Simulation summary

According to DFT-PBEsol, C49 HfSi2 (Cmcm) has a density of states within about 0.2 eV of the Fermi energy of 0.228 states/eV per atom, a G_VRH of 101.9 GPa, a Young's modulus E in the Hill approximation of 245.6 GPa, a νH of 0.205, a polycrystalline longitudinal sound velocity of 5.795 km/s and a polycrystalline shear wave velocity of 3.528 km/s.

At the DFT (LDA) level, PtPdNi2Si4 (Pm) (+0.8% biaxial strain in the (001) plane) shows a density of states within about 0.2 eV of the Fermi energy of 0.249 states/eV per atom, a strain-induced change in total energy of 1.631 meV atom⁻¹ and an avg. in-plane stress (+ = tension) of 2.330 GPa.

According to BLYP, MoRu₃Si₃Ta₂ (No. 38) has a density of states within about 0.2 eV of the Fermi energy of 0.767 states/eV per atom.

According to DFT-PBEsol, MoS₂Se₄Sn₂ (No. 164) (at p = 4.5 GPa) (remark: doubtful) has a density of states within about 0.2 eV of the Fermi energy of 0.201 states/eV per atom.

At the DFT-r2SCAN level, GeSiV (No. 43) (under uniaxial strain of -0.75% in the [100] direction) shows a density of states within about 0.2 eV of the Fermi energy of 0.498 states/eV per atom, a strain-induced change in total energy of 0.768 meV atom⁻¹ and a stress along the uniaxial loading direction (positive for tension) of -2.402 GPa.

At the rev-vdW-DF2 level, GaGeSbTe₄ (No. 160) (remark: doubtful) shows a density of states within about 0.2 eV of the Fermi energy of 0.654 states/eV per atom.

According to DFT-r2SCAN, GePdPtSi (No. 31) has a density of states within about 0.2 eV of the Fermi energy of 0.227 states/eV per atom.

At the WC level, AgGaY₂ (No. 123) (at p = 1.5 GPa) shows a density of states within about 0.2 eV of the Fermi energy of 0.650 states/eV per atom and a Fermi velocity averaged over the Fermi surface of 3.483 10⁵ m/s.

At the r2SCAN+SOC level, O₄OsSrZn (No. 107) shows a density of states within about 0.2 eV of the Fermi energy of 0.399 states/eV per atom.

According to DFT-PBEsol, FeB-type MnB (Pnma) (+4.5% biaxial strain in the (001) plane, other dimensions held) has a density of states within about 0.2 eV of the Fermi energy of 0.445 states/eV per atom, a spin polarization ratio near the Fermi energy of 21.44 %, a largest local magnetic moment (spin contribution) of 2.002 μ_B and an avg. in-plane stress (+ = tension) of 24.73 GPa.

According to revTPSS, O₅VW (No. 107) has a density of states within about 0.2 eV of the Fermi energy of 0.311 states/eV per atom.

At the PBE+D3(BJ) level, BiTe (No. 216) shows a density of states within about 0.2 eV of the Fermi energy of 0.840 states/eV per atom, a Fermi velocity averaged over the Fermi surface of 6.073 10⁵ m/s and a total energy with respect to the P3̄m1 structure of 506.3 meV atom⁻¹.